First-principles data

PBE predicts that pseudobrookite TiFe₂O₅(001) surface (15.2 Å thin film) (remark: not the ground state) has a ⟨dNN⟩ of 1.905 angstrom, a z_max − z_min of the slab's atomic positions of 13.73 angstrom and a shortest interatomic contact of 1.792 angstrom.